When trigonal CsAg$_3$O$_2$ [P-3m1] is calculated with AFQMC on cohesion (against r2SCAN+rVV10), the AFQMC correction to E$_{coh}$ is -0.26 eV per atom.
When MnBO3 [Pnma] is calculated with r2SCAN+U, the total magnetic moment per atom is 0.8 μB per atom.
When orthorhombic Pd$_4$B [C222] (NM calculation) is calculated with DFT-r2SCAN, the average volume per atom is 14 Å³ per atom.
We ran DFT-r2SCAN on cubic GdRu$_3$C [Pm-3m] and found that its total magnetic moment per atom is 1.4 μB per atom.